Simulation summary

When TiV2Ta3Ge3 (Amm2) is calculated with r2SCAN, the D$_{calc}$ is 10.70 g/cm3, the mean NN distance is 2.572 Å, the lattice constant a is 3.484 Å, the lattice parameter b is 11.81 Å, the c-axis length is 6.863 Å and the mean bond length at the Ti site for 12-fold coordination is 2.842 Å.

We ran EAM (force field) on gamma′-TaCo$_{3}$(311) surface (4.3 Å film) and found that its E$_{surf}$ is 2.2 J m⁻².

We ran LDA on a neutral vacant silver site in Mg$_{9}$AgIn$_{2}$ (P4/mmm, #123) (48-atom cell) and found that its density of electronic states g(E) within roughly 0.4 eV on either side of the Fermi level is 0.389 states/eV per atom.

When a neutral Au-on-Mn antisite in MnAu5Al (P4/mmm) (28-atom cell) is calculated with r2SCAN, the average outward relaxation of the first-neighbor shell around the defect is 0.025 Å and the maximum displacement of a host atom from its unrelaxed position is 0.037 Å.

When WCr$_{8}$ (I4/mmm, #139) is calculated with PET-OMat-S (machine-learned potential), the K$_{0}$ is 217 GPa.

We ran PET-OMAD-S (machine-learned potential) on Ni$_{6}$ZnCdO$_{14}$ (R3, #146) and found that its polycrystalline shear modulus in the Voigt-Reuss-Hill approximation is 35.60 GPa, its Young's modulus E in the Hill approximation is 95.52 GPa, its ω$_{max}$(Γ) of the simulation cell is 704.6 cm^-1, its energy of mixing ΔE$_{mix}$ (reference states: Ni$_{3}$ZnO$_{7}$ and Ni$_{3}$CdO$_{7}$, both in space group R$\bar{3}$) is 11.56 meV/atom and its Poisson's ratio (Voigt–Reuss–Hill average) is 0.342.

We ran r2SCAN+rVV10 on substitutional zinc on the bismuth site in Ba$_{2}$BiTaO$_{6}$ (R$\bar{3}$, #148) (1 in 4) (remark: doubtful) and found that its total spin moment m$_{s}$ of the cell is 0.341 μB and its max. atomic spin moment m$_{s}$ is 0.018 μB.

We ran PBEsol on a neutral S vacancy (site 3 of 3) in Pb7S5Se2 (R-3m) (42-atom cell) and found that its calculated HOMO-LUMO energy gap ΔE$_{HL}$ is 0.134 eV and its calculated max. energy gap near E$_{F}$ is 0.265 eV.

We ran PBEsol on ZrIr$_{3}$Ge$_{4}$ (Pm, #6) and found that its calculated band gap E$_{g}$ is 0.0 eV.

We ran r2SCAN+SOC on Tl$_{2}$SeI$_{4}$(101) surface (I4/mmm, #139) (5.9 Å film) and found that its electron affinity is 3.8 eV.

We ran PBEsol on a neutral oxygen interstitial in Cd$_{4}$Zn$_{2}$S$_{3}$Te$_{3}$ (P3m1, #156) (36-atom cell) and found that its calculated max. energy gap near E$_{F}$ is 0.437 eV and its calculated HOMO-LUMO energy gap ΔE$_{HL}$ is 0.437 eV.

We ran r2SCAN+SOC on a neutral vacant niobium site (site 2 of 2) in HfTa$_{3}$Nb$_{2}$N$_{6}$ (P3m1, #156) (48-atom cell, from the pure elements) (remark: doubtful: it includes the strain energy of another functional's geometry) and found that its formation energy E$_{f}$ is 2.4 eV.

We ran MACE-MPA-0 (machine-learned potential) on substitutional manganese on the antimony site in Y$_{8}$Sb$_{3}$Te$_{4}$S (R$\bar{3}$m, #166) (1 in 6) and found that its ΔE$_{sub}$ is 3.6 eV.

We ran r2SCAN+rVV10 on a neutral B interstitial in PdCo7Si2Ge2 (Pm) (24-atom cell) and found that its density of electronic states g(E) within roughly 0.4 eV on either side of the Fermi level is 0.521 states/eV per atom, its electron spin polarization in an energy window around E$_{F}$ is -26.05 %, its total spin moment m$_{s}$ of the cell is 9.216 μB and its max. atomic spin moment m$_{s}$ is 1.163 μB.

We ran HSE06+D3(BJ) on Hf$_{2}$VS$_{2}$Se$_{4}$ (Cm, #8) and found that its calculated band gap E$_{g}$ is 0.0 eV.

When Ti$_{4}$N (Pm$\bar{3}$m, #221) is calculated with PET-OMAD-S (machine-learned potential), the volume is 14 A^3/atom.

When a neutral Mn-on-Zn antisite (next to 8 Rh and 6 Zn) in MnRh3Zn4 (P4/mmm) (32-atom cell) is calculated with PBEsol+DMFT, the maximum dynamically screened moment of a d shell in the paramagnetic state is 3.772 μB and the maximum instantaneous local moment of a d shell is 3.903 μB.

When trirutile-type lithium hexafluorogermanate is calculated with GW (G₀W₀@r2SCAN), the calculated max. energy gap near E$_{F}$ is 11.41 eV and the calculated HOMO-LUMO energy gap ΔE$_{HL}$ is 11.41 eV.

We ran HSE06 on Pd$_{4}$Au$_{5}$ (I4/mmm, #139) and found that its calculated band gap E$_{g}$ is 0.0 eV.

When a neutral sulfur-on-tellurium antisite defect (site 1 of 4) in MgHg$_{4}$STe$_{4}$ (Imm2, #44) (50-atom cell) is calculated with r2SCAN+D4, the calculated HOMO-LUMO energy gap ΔE$_{HL}$ is 0.000 eV.

When a neutral hydrogen interstitial in ordered In$_{0.375}$Ga$_{0.625}$N (Cm, #8) (32-atom cell, from the pure elements) is calculated with MS-PBEl (remark: doubtful: it includes the strain energy of another functional's geometry), the formation energy E$_{f}$ is 1.9 eV.

When a (001)-oriented slab of Fe$_{3}$Co$_{4}$ (about 10 Å thick ({100} on the underlying cubic axes), with Pd for the outermost Co) is calculated with PBEsol, the mean NN distance is 2.474 Å, the thickness t measured between outermost atomic centres is 9.035 Å and the nearest-neighbor distance between a substituted site and the rest of the film is 2.580 Å.

When CdZn$_{2}$O$_{3}$ (I$\bar{4}$m2, #119) is calculated with HSE06, the calculated band gap E$_{g}$ is 1.7 eV.

When UCuC$_{2}$ (P4/nmm, #129) is calculated with PBEsol+SOC, the density of electronic states g(E) within roughly 0.2 eV on either side of the Fermi level is 1.075 states/eV per atom, the max. atomic spin moment m$_{s}$ is 0.635 μB and the maximum magnitude of the site-projected orbital moment is 0.749 μB.